Crystal & Symmetry & Case & Theory & Remark & Result \\
\hline
Al1 Ca2 Co1 O6 & No. 12 & on the lattice of Ca2IrAlO6 & DFT (PBEsol) & - & density of electronic states g(E) within roughly 0.2 eV on either side of the Fermi level 0.491 states/eV per atom; degree of spin polarisation around E$_F$ -97.08 %; largest local spin magnetic moment μ$_{spin}$ 1.126 μ_B \\
AgCu2AsSe4 & P-42m & - & AM05 & - & density of electronic states g(E) within roughly 0.2 eV on either side of the Fermi level 0.637 states/eV per atom \\
Ge3 Nb2 Si3 Ta1 & No. 5 & - & r2SCAN meta-GGA & - & density of electronic states g(E) within roughly 0.2 eV on either side of the Fermi level 0.365 states/eV per atom \\
Cu3CS4 & I-42m & -1% uniaxial strain along [001] & DFT (PBEsol) & doubtful: the average over energy may be far from the value at the Fermi level itself, and can even change the other way & density of electronic states g(E) within roughly 0.2 eV on either side of the Fermi level 0.615 states/eV per atom \\
Ag1 Ga1 Se2 & No. 156 & - & DFT-LDA & - & density of electronic states g(E) within roughly 0.2 eV on either side of the Fermi level 0.103 states/eV per atom \\
Ag1 Hf1 & No. 129 & - & r2SCAN meta-GGA & - & density of electronic states g(E) within roughly 0.2 eV on either side of the Fermi level 0.525 states/eV per atom; average v$_F$ 4.800 10⁵ m/s \\
Y2AuCu & Pmc21 & - & r²SCAN+D3(BJ) & - & density of electronic states g(E) within roughly 0.2 eV on either side of the Fermi level 0.732 states/eV per atom \\
Ge1 Mo3 Si5 & No. 107 & +2% biaxial strain in the (110) plane & optPBE-vdW & - & density of electronic states g(E) within roughly 0.2 eV on either side of the Fermi level 0.129 states/eV per atom; E(ε) − E(0) 15.26 meV/atom; avg. in-plane stress (+ = tension) 8.303 GPa \\
La2 Ni3 Sb4 Zn1 & No. 115 & - & SOGGA & - & density of electronic states g(E) within roughly 0.2 eV on either side of the Fermi level 0.390 states/eV per atom \\
Ru1 V7 & No. 139 & -4.5% uniaxial strain along [001] & r²SCAN+rVV10 & - & density of electronic states g(E) within roughly 0.2 eV on either side of the Fermi level 0.936 states/eV per atom; E(ε) − E(0) 20.67 meV/atom; uniaxial tensile stress (negative in compression) -11.41 GPa \\
C1 Ge1 Si1 & No. 46 & at 4.5 GPa & DFT-LDA & - & density of electronic states g(E) within roughly 0.2 eV on either side of the Fermi level 0.381 states/eV per atom \\
Hf3 N2 Ti1 & No. 38 & +1% biaxial strain in the (001) plane & r2SCAN meta-GGA & - & density of electronic states g(E) within roughly 0.2 eV on either side of the Fermi level 0.427 states/eV per atom; avg. in-plane stress (+ = tension) 4.477 GPa \\
C2 Hf3 & No. 164 & - & DFT (PBEsol) & - & density of electronic states g(E) within roughly 0.2 eV on either side of the Fermi level 0.474 states/eV per atom; G$_H$ 72.72 GPa; E$_{VRH}$ 190.9 GPa; elastic tensor component C$_{11}$ 363.5 GPa; elastic tensor component C$_{12}$ 108.6 GPa; elastic tensor component C$_{13}$ 78.12 GPa \\
delta-WN & - & - & HSE06 hybrid DFT & - & density of electronic states g(E) within roughly 0.2 eV on either side of the Fermi level 0.421 states/eV per atom; average v$_F$ 8.640 10⁵ m/s \\
O1 V1 Zr3 & No. 63 & spins ferromagnetic & DFT-LDA & - & density of electronic states g(E) within roughly 0.2 eV on either side of the Fermi level 1.145 states/eV per atom; degree of spin polarisation around E$_F$ -1.83 %; largest local spin magnetic moment μ$_{spin}$ 1.075 μ_B \\
W1 Zn2 Zr5 & No. 139 & on the lattice of Ti5WZn2 & r2SCAN meta-GGA & - & density of electronic states g(E) within roughly 0.2 eV on either side of the Fermi level 0.794 states/eV per atom \\
Cd1 Fe1 Hf2 & No. 123 & on the lattice of Hf2FeIn & DFT-LDA & - & density of electronic states g(E) within roughly 0.2 eV on either side of the Fermi level 0.982 states/eV per atom; average v$_F$ 2.912 10⁵ m/s \\
NbSnSe4 & - & sheet, +1% biaxial strain in its plane & WC & - & density of electronic states g(E) within roughly 0.2 eV on either side of the Fermi level 0.505 states/eV per atom \\
Ir1 Ru3 & No. 221 & - & HSE06 hybrid DFT & - & density of electronic states g(E) within roughly 0.2 eV on either side of the Fermi level 0.638 states/eV per atom; average v$_F$ 9.075 10⁵ m/s \\
inverse perovskite La$_3$InN & - & +4.5% biaxial strain in the (001) plane & SCAN & - & density of electronic states g(E) within roughly 0.2 eV on either side of the Fermi level 0.461 states/eV per atom; E(ε) − E(0) 44.02 meV/atom; avg. in-plane stress (+ = tension) 5.582 GPa \\
BaNiGe2 & Cmcm & - & vdW-DF3-opt2 & - & density of electronic states g(E) within roughly 0.2 eV on either side of the Fermi level 0.637 states/eV per atom \\
Sn3Si5 & Pmm2 & on the lattice of Ge3Si5 & DFT (PBEsol) & - & density of electronic states g(E) within roughly 0.2 eV on either side of the Fermi level 0.101 states/eV per atom \\
Al3 Co2 Ni1 & No. 156 & - & DFT-LDA & - & density of electronic states g(E) within roughly 0.2 eV on either side of the Fermi level 0.857 states/eV per atom; degree of spin polarisation around E$_F$ -42.79 %; largest local spin magnetic moment μ$_{spin}$ 1.704 μ_B; MAE per atom (> 0 for easy axis) 0.030 meV/atom; magnetocrystalline anisotropy energy density (positive for an easy axis) 0.372 MJ/m³; atomic orbital magnetic moment (most magnetic element) 0.096 μ_B \\
Gd1 P2 Pd2 & No. 139 & - & DFT (PBEsol) & - & density of electronic states g(E) within roughly 0.2 eV on either side of the Fermi level 0.324 states/eV per atom; degree of spin polarisation around E$_F$ -12.87 %; largest local spin magnetic moment μ$_{spin}$ 6.735 μ_B \\